Ba2RhAu (Amm2) | DFT-r2SCAN | average imaginary part of the interband relative permittivity (800–2500 nm) 26
Na5Mg2Tl4 (P2/m) | DFT-r2SCAN | interband imaginary permittivity ε″ at 0.5 eV 107 | interband imaginary permittivity ε″ at 0.75 eV 42 | interband imaginary permittivity ε″ at 1 eV 22 | interband imaginary permittivity ε″ at 1.25 eV 17 | interband imaginary permittivity ε″ at 1.5 eV 12 | interband imaginary permittivity ε″ at 2 eV 9.4
La2FePtO6 (P-1) | r2SCAN+U shifted to the HSE06 gap | refractive index at 589 nm in a direction 39° from the a axis 2.59 | index of refraction at 589 nm for light polarized 50° from the c-axis 2.73 | RI at 589 nm (vibration direction 38° from b) 2.82
SrYAgSe2S (Cmcm) | DFT-r2SCAN | energy above the hull (EAH) 19 meV/atom | atomisation energy per atom 4.59 eV per atom | mass density 5.33 g/cc
RbPt2S3 (R-3m) | DFT-HSE06 | theoretical band gap 2.2 eV
CeBi3S6 (P21/m) | r2SCAN+rVV10 | average Ce Bader charge 1.89 e | average Bi Bader charge 1.38 e | average S Bader charge -1.00 e
Y2CrN4 (P21/m) | r2SCAN shifted to the HSE06 gap | n(0) 2.71 | ε_inf 7.36 | index of refraction at 589 nm 2.94 | long-wavelength refractive-index anisotropy 0.138 | birefringence at a wavelength of 589 nm 0.185 | E_onset (direct absorption, α = 1/μm) 2.78 eV
BaMnFeF7 (Cc) | DFT-HSE06 | maximum absolute site-projected moment within Mn spheres 4.21 Bohr magnetons | maximum absolute site-projected moment within Fe spheres 4.08 Bohr magnetons | maximum absolute site-projected moment within F spheres 0.11 Bohr magnetons
Y2CuS4 (P21/c) | DFT-r2SCAN | volume per atom 20 Å³ per atom
Au2PdAl (Fmmm) | DFT-r2SCAN | ρ × λ (worst axis) 15.9 ×10⁻¹⁶ Ω m²
KTlOsCl6 (C2) | r2SCAN+rVV10 shifted to the HSE06 gap | index of refraction at 589 nm for light polarized 21° from the c-axis 1.88 | refractive index at 589 nm in a direction 49° from the a axis 2.07 | refractive index along the b axis at 589 nm 2.20
Hf5Zr5Ga6 (Amm2) | DFT-r2SCAN | ρ × λ (worst axis) 33.4 ×10⁻¹⁶ Ω m² | transport spin polarization Pt -2 %